Calculated properties

With HSEsol, we obtain for monoclinic K2TeBr4I2 (space group C2/m) (under biaxial strain of -1% in the (010) plane) a calculated Eg of 2.5 eV.
With PBEsol, we obtain for trigonal Nb2C (niobium hemicarbide) (space group P-3m1) (under biaxial strain of -1% in the (11-20) plane) a mean atomic volume of 14 A^3/atom.